Simulation summary

According to PBEsol, CrFe5Ni6 (space group C2/m) (remark: doubtful) has a K0 of 209 GPa.
At the MACE-MPA-0 (machine-learned potential) level, Ti2MoAl (space group P4/mmm) shows a K0 of 138 GPa.
At the PET-OMAD-S (machine-learned potential) level, TiTaSn (space group I4/mmm) shows a K0 of 120 GPa.
According to SevenNet-0 (machine-learned potential), MgSc6Ir5 (space group Immm) has a K0 of 138 GPa.
According to PBEsol, NbSn2 (space group Fddd) has a K0 of 109 GPa.
At the PBEsol level, Ca2Pd3Si (space group R-3m) shows a K0 of 108 GPa.
According to PBEsol, CsSrCaO6I (space group R3) has a K0 of 70 GPa.
According to MACE-MPA-0 (machine-learned potential), Ta2W2Mo (space group R-3m) has a K0 of 300 GPa.
At the PBEsol level, MnHfAs2 (space group P-3m1) shows a K0 of 87 GPa.
According to PBEsol, Sc7InN8 (space group P4/mmm) has a K0 of 207 GPa.
According to r2SCAN, YCuSTe (space group P21/c) has a K0 of 66 GPa.
According to PBEsol, Ba3Sr2In4 (space group P-3m1) has a K0 of 24 GPa.
According to MACE-MPA-0+D3(BJ) (machine-learned potential), RbKZrCl6 (space group I-4) has a K0 of 14 GPa.
According to MACE-MPA-0 (machine-learned potential), Au4Cu (space group I4/mmm) has a K0 of 133 GPa.
At the PBEsol level, ordered Hg0.25Zn0.5Cd0.25S (space group Pm) shows a K0 of 67 GPa.
At the PBEsol level, YbNi2AsP (space group Fmm2) (remark: doubtful: it relaxed to a cell whose proportions differ from the given one's by over 8%) shows a K0 of 129 GPa.
According to PET-MAD-S 1.6 (machine-learned potential), Sn6CuAg5 (space group R-3) has a K0 of 64 GPa.
According to PET-OMat-S (machine-learned potential), Pd7SnP2 (space group Fmmm) has a K0 of 147 GPa.
According to PBEsol, BaPt4B4 (space group I4/m) has a K0 of 186 GPa.
According to PBEsol, TaCrP (space group P-62m) has a K0 of 265 GPa.
According to PET-OMat-S (machine-learned potential), AlB6N4P3 (space group R3m) has a K0 of 203 GPa.
At the MACE-MPA-0 (machine-learned potential) level, InGaTe (space group P3m1) shows a K0 of 26 GPa.
According to SevenNet-l3i5 (machine-learned potential), Ni3Ge2 (space group R-3m) has a K0 of 141 GPa.
According to PBEsol, KZrF5 (space group Immm) has a K0 of 28 GPa.